First-principles data

[ωB97M-V/SMD//B3LYP-D4] first intermediate in the aqueous cleavage of the Si-N bond of Si(NHSiH3)2F-NHSiH3 (a cluster model of silicon nitride) by acid hydrolysis with H3O⁺, 3 further explicit waters, etchant at 1 mol/L, associative path; at this point: adduct: bond order (Wiberg) of the Si–N linkage to the departing fragment = 0.81, central Si atomic charge (IAO) = 1.79 e, charge of the departing N atom in the intrinsic atomic orbital basis = -1.17 e, Wiberg bond index (WBI) for the new Si-O bond = 0.42
[RPBE] Cr diffusion along the Σ9 (221)[1-10] symmetric tilt grain boundary in fcc Au (remark: the same calculation in r2SCAN missed its lab check; may depend on the cell's width): minimum activation energy over directions, referenced to bulk diffusion = -0.25 eV, activation energy of the triple product sδD_gb minus that of bulk diffusion (easiest direction) = -0.25 eV
[r²SCAN+rVV10] P21/c monoclinic phase of Hf0.75Zr0.25O2 with Sr dopants at 3.12% of cation sites and charge-neutralizing O vacancies at 1.56% of sites, fully relaxed, single Hf23Zr8SrO63 SQS: effective number of nearest neighbors of Sr = 5.7, mean Sr bond length = 2.391 Å, effective number of nearest neighbors of Hf = 6.7, mean Hf bond length = 2.125 Å, effective number of nearest neighbors of Zr = 6.6, mean Zr bond length = 2.136 Å
[ωB97M-V/SMD//B3LYP-D4 with no outer waters] aqueous complexation reaction [GaF2(H2O)4]⁺ + F⁻ = [GaF3(H2O)3]⁰ + H2O (remark: this method missed its lab check; the method's mean absolute error on like measurements is 8.1 log units): base-10 logarithm of the binding constant K at 25 °C = 17.5, ΔrG⦵(25 °C) = -99.7 kJ mol⁻¹
[HSE06 on r²SCAN geometries] a-InGaZnO (In:Ga:Zn = 3:2:1), O atom (bonded to 3 In; to 4 In without the defect; 2.36 Å from the defect) at an O vacancy holding two H (charge +2; as one H on metal and a hydroxyl; the missing O was bonded to 2 In and 1 Zn; nearest metals In at 1.9 Å, Zn at 2.3 Å, In at 2.6 Å, Ga at 2.9 Å and Ga at 3.3 Å) (remark: such values missed their lab check; a learned potential made the glass): nuclear quadrupole coupling constant C_Q of ¹⁷O = 4.69 MHz
[HSE06-D3(BJ)//r²SCAN+rVV10] hydroxylated m-ZrO2(-111) slab carrying 4.5 bridging OH per nm², reaction O-H* + MoO2Cl2 → O-MoO2Cl* + HCl at a full inhibitor layer of (dimethylamino)trimethylsilane (bound by SiMe3(NMe2) + H* → SiC3H9* + C2H7N; 3.0 per nm²), less one molecule per cell,, 1.33 nm² supercell (remark: not checked against measurements; from a constrained structure, not a true saddle; the products lie above the transition state): transition-state level, with the zero of energy at the separated reactants = -2.18 eV, change in transition-state energy due to the inhibitor (inhibited − uninhibited, most favorable site on each) = 0.15 eV
[harmonic transition-state theory on r²SCAN+rVV10//rev-vdW-DF2] reaction CO* → C* + O* on Si-terminated NbSi2(10-12) (remark: the same calculation in rev-vdW-DF2 missed its lab check on barriers): 200 °C forward rate constant, log10(k/s⁻¹) = 0.1, 300 °C forward rate constant, log10(k/s⁻¹) = 2.1, 400 °C forward rate constant, log10(k/s⁻¹) = 3.5, log10 of the probability of reaction per surface impingement from the gas at 300 °C = -1.3
[HSE06 ΔSCF on r²SCAN+rVV10 geometries] bixbyite (Ia-3) In2O3 with a hydroxylated (111) face carrying bridging OH at an areal density of 3.4 nm⁻², surface In atom (bonded to 5 O; 1.3 Å below the surface's top heavy atom; one of 3 alike) (remark: its calibration, in a metal, may not carry over): In 3d5/2 binding energy (referenced to the vacuum level, calibrated to one measured line) = 448.47 eV